Task: estimate the DD-PBE0 on HSE06 geometries result for the vacancy–nitrogen complex (VGa–NAs) in GaAs (charge -2, spin 1/2, about C1 symmetry, nucleus: As with 4 Ga at 2.45 to 2.50 Å, 4.16 Å from the atom with the most spin).
Answer: quadrupole coupling eQVzz/h of ⁷⁵As 13.4 MHz and net spin on the atom (in its Voronoi cell) 0.041 electrons